DFT results

detailed balance with unit sticking on rev-vdW-DF2 gives Ir(111) with adsorbed NO (remark: this method missed its lab check on binding energies) a log10 of the desorption rate constant in s⁻¹ (200 °C) of -6.4, a log10 of the desorption rate constant in s⁻¹ (300 °C) of -2.4 and a log10 of the desorption rate constant in s⁻¹ (400 °C) of 0.4.